Calculated properties

WBi3 [Pnma] by r2SCAN+rVV10 -> ΔEf 0.38 eV per atom
MgFeInO4 [R3m] by r2SCAN+U -> stabilisation energy of spiral magnetic order with respect to the lowest-energy collinear order 12.6 meV per magnetic atom, spin-spiral rotation angle per unit length 358 ° per nm, spin-spiral period length 2π/q 10 Å, departure from collinearity between the closest mutually rotated neighbouring moments in the spiral 60 °
MnFeO2(OH) [Pna21] by r2SCAN+U+rVV10 -> ΔEf -1.61 eV per atom
Na2Hg2O2(O2) [P-1] by r²SCAN -> G-modulus 15 GPa, elastic modulus 41 GPa
Zn3PtO5 [Pmn21] by r²SCAN -> cell volume per atom 12.1 Å3/atom
AlTaWO7 [P21] by r2SCAN+rVV10 -> ΔEf -2.83 eV per atom
AuAlWO6 [P21/c] by r²SCAN -> ΔEf -1.89 eV per atom
ScGaO [P21/c] by r²SCAN -> ΔEf -2.29 eV per atom
Ti2Fe3Al [R-3m] by GGA-PBEsol -> ρ 6.26 g/cc, formation energy with respect to competing phases 109 meV/atom, DOS at EF 0.67 per eV per atom
BeGeO3 [Cmcm] by r²SCAN -> ρ 4.88 g/cc, formation energy with respect to competing phases 212 meV/atom, cohesive energy Ec 5.32 eV per atom
LaPtNbO6 [P-1] by HSE -> cell volume per atom 12.6 Å3/atom
V2ZnSi3 [C2] by r²SCAN -> total magnetic moment per atom 0.02 μ_B/atom
TiVAl4 [I41md] by GGA-PBEsol -> G-modulus 84 GPa, elastic modulus 206 GPa
InGaV2O6 [C2/m] by HSE -> cell volume per atom 11.3 Å3/atom
MnPt2AsF3 [P4/nmm] by r2SCAN+rVV10 (remark: the magnetic order is undecided) -> site magnetic moment (max.) 3.93 μB, saturation magnetization 0.46 T, absolute DOS spin polarization at EF 16 %, lowest energy among non-FM spin configurations, referenced to FM 0.0 meV per magnetic atom
GaSnNO4 [Pmn21] by r2SCAN+rVV10 -> ρ 5.13 g/cc, formation energy with respect to competing phases 33 meV/atom, cohesive energy Ec 4.84 eV per atom
Fe4AlGeO8 [R3] by r²SCAN -> total magnetic moment per atom 1.21 μ_B/atom
La2HfO5 [C2/c] by derived from the RPA on the volume (on r2SCAN's orbitals) -> ρ_RPA 7.92 g/cc
Ti2O3 (dititanium trioxide) [C2] by r2SCAN+U -> ρ 4.41 g/cc [lab value: Ti2O3 (trigonal, R-3c): density 4.6 g/cm³]
KCo(CO3)2 [R-3] by r2SCAN+U -> V_avg (vs. Li, lower cutoff 1.5 V) 3.03 V, Li storage capacity down to 1.5 V 369 mAh/g, volumetric change when discharged against lithium to a 1.5 V cut-off 26 %, share of the capacity that could be charge-compensated by complete reduction of cobalt 100 %
Pd2Al3O7 [P3] by r²SCAN -> G-modulus 87 GPa, elastic modulus 229 GPa
Ba2Fe3O6(O2) [I222] by HSE -> computed minimum direct energy gap 2.54 eV, ρ 3.89 g/cc, formation energy with respect to competing phases 47 meV/atom
Y4AuTe3 [Cmmm] by the RPA on the bulk modulus (on r2SCAN's orbitals) -> RPA bulk modulus 57 GPa
Na2HfF6 (sodium hexafluorohafnate(IV)) [P-31m] by r²SCAN -> total magnetic moment per atom 0.00 μ_B/atom
CaCuO2 [I41/amd] by r2SCAN+U -> site magnetic moment (max.) 0.59 μB, saturation magnetization 0.00 T, lowest energy among non-FM spin configurations, referenced to FM -25 meV per magnetic atom [lab value: CaCuO2 (P4/mmm): ordered moment 0.51 μB (for Cu)]
TiGe3N5 [P21/m] by r²SCAN -> ρ 5.08 g/cc, formation energy with respect to competing phases 106 meV/atom, cohesive energy Ec 4.93 eV per atom, DOS at EF 0.09 per eV per atom
HfNb2Fe6Sn3 [Immm] by r²SCAN -> bulk modulus 142 GPa
Zr2N [C2/c], no spin by r²SCAN -> ΔEf -1.34 eV per atom
ScAlNb2N4 (10-11) surface [P-3m1] by r²SCAN -> specific surface energy 2.41 J/m²
RbTiTe2 (20-1) surface [C2/m] by r²SCAN -> ionisation energy 4.08 eV
BaTi3N4 [P4/nmm] by r²SCAN -> bulk modulus 143 GPa
Ti2GeO2 [Immm] by r²SCAN (remark: the magnetic order is undecided) -> total magnetic moment per atom 0.01 μ_B/atom